Computed values

Q: What does r²SCAN+rVV10 give for Au₄Bi₃Sn₂ (#12)?
A: The permittivity at 633 nm (ε1) is -28 and the permittivity at 633 nm (ε2) is 22.

Task: estimate the r2SCAN result for BBe₃Co₄ (#123).
Answer: nearest neighbours (Co–B) 2.13 Å and nearest neighbours (Co–Be) 2.22 Å

Q: What does r2SCAN give for CuPt₂ScSr (#119)?
A: The width of hyperbolic range is 0.00 eV and the mean interband ε2 from 800 to 2500 nm is 27.

Q: What does r2SCAN give for Fe₅Ta₄Zn (#123)?
A: The elastic constant (C11) is 311 GPa, the elastic constant (C12) is 132 GPa, the elastic constant (C13) is 130 GPa, the elastic constant (C33) is 313 GPa, the elastic constant (C44) is 77.4 GPa and the elastic constant (C66) is 92.4 GPa.

Q: What does r2SCAN give for Y2Ag2Sn (P4/mbm)?
A: The interband ε2 (3 eV) is 14 and the interband ε2 (5 eV) is 4.9.

Q: What does r2SCAN give for Al₃Ge₂PtY₃ (#189)?
A: The unscreened plasma energy of free electrons is 3.14 eV, the least unscreened plasma energy over polarisations is 2.76 eV, the lowest plasmon is 15.27 eV, the sunlight absorbed by an opaque piece is 50 %, the daylight through a 10 nm film is 21 % and the width of hyperbolic range is 0.04 eV.

Task: estimate the r²SCAN+rVV10 result for Mg₃Rb₂S₄ (#72).
Answer: nearest neighbours (Mg–S) 2.42 Å and nearest neighbours (Rb–S) 3.45 Å

Task: estimate the r2SCAN result for Co2IrGa3 (P4/mmm).
Answer: states at Fermi level with spin-orbit coupling 0.25 per eV per atom

Q: What does r²SCAN+rVV10 give for AgSSbSe (#160)?
A: The electron mass (in the ab plane) is 1.1 m_e and the electron mass (along c) is 3.8 m_e.

Task: estimate the r²SCAN+rVV10 result for Br₂I₄TcTl₂ (#12).
Answer: volume 34.3 Å³ per atom

Q: What does r²SCAN+rVV10 give for BaCa2Sb2 (P-3m1)?
A: The gap slope with pressure is -37.2 meV/GPa, the calculated gap slope with log volume is 1.21 eV, the calculated least direct gap slope with log volume is 0.78 eV and the hydrostatic bulk modulus is 32.6 GPa.

Task: estimate the r2SCAN result for Au₃Mn₂Pd₂ (#12).
Answer: sizes of spin moments (with spin-orbit coupling, Mn) 4.21 μB

Task: estimate the r2SCAN result for Ca3Ag3Au (R-3).
Answer: nearest neighbours (Ag–Ag) 2.93 Å, nearest neighbours (Ca–Ag) 2.96 Å, nearest neighbours (Ca–Au) 2.97 Å and nearest neighbours (Au–Au) 3.02 Å

Q: What does r2SCAN give for AlO₆Sc₃ (#148)?
A: The bulk over shear modulus is 2.03, the longitudinal sound speed is 9.07 km/s, the transverse sound speed is 4.94 km/s, the mean sound speed is 5.51 km/s, the Debye temperature is 739 K and the minimum lattice thermal conductivity is 2.1 W/(m K).

Q: What does r²SCAN shifted to the HSE06 gap give for Sn2O(SO4) (P-421c)?
A: The onset of direct absorption at 1 per μm is 4.67 eV, the calculated onset above band gap is 0.09 eV, the onset of direct absorption at 10 per μm is 4.81 eV, the direct absorption at 589 nm is 0.00 per μm and the efficiency of an ideal solar cell 0.5 μm thick by direct absorption is 0.0 %.

Q: What does r2SCAN give for CaC2S2O6F6 (R-3)?
A: The r2SCAN gap without the coupling is 7.41 eV.

Q: What does r2SCAN give for HfNbO₆Sr₂ (#12)?
A: The nearest neighbours (Nb–O) is 2.03 Å, the nearest neighbours (Hf–O) is 2.08 Å and the nearest neighbours (Sr–O) is 2.56 Å.

Q: What does r²SCAN+rVV10 give for NaTlInCl3 (P21/m)?
A: The electron effective mass is 0.29 electron masses.

Q: What does r²SCAN+rVV10 give for CdCl₃In (#62)?
A: The electrons per atom (filled shells, Cd 4d) is 10, the band centre from the valence band top (filled shells, Cd 4d) is -8.13 eV, the electrons per atom (filled shells, In 5s) is 1.9, the band centre from the valence band top (filled shells, In 5s) is -2.19 eV, the electrons per atom (filled shells, In 5p) is 0.8 and the electrons per atom (filled shells, Cl 3p) is 5.6.

Q: What does r2SCAN give for O₁₁P₄Sn (#2)?
A: The nearest neighbours (P–O) is 1.45 Å and the nearest neighbours (Sn–O) is 2.23 Å.

Q: What does r²SCAN+rVV10 give for Br₃InNa (#146)?
A: The electron effective mass is 1.40 electron masses.

Q: What does r2SCAN give for Al₂Mo (#63)?
A: The mean Bader basin volume (Mo) is 25.7 Å³ and the mean Bader basin volume (Al) is 9.7 Å³.

Q: What does r2SCAN give for F₄Fr₂O₂Te (#12)?
A: The bulk over shear modulus is 2.23, the longitudinal sound speed is 2.41 km/s, the transverse sound speed is 1.27 km/s, the mean sound speed is 1.42 km/s, the Debye temperature is 155 K and the minimum lattice thermal conductivity is 0.37 W/(m K).

Q: What does r2SCAN give for B₂Os₃U (#191)?
A: The interband ε2 (0.5 eV) is 31, the interband ε2 (0.75 eV) is 41, the interband ε2 (1 eV) is 44, the interband ε2 (1.25 eV) is 40, the interband ε2 (1.5 eV) is 35 and the interband ε2 (2 eV) is 27.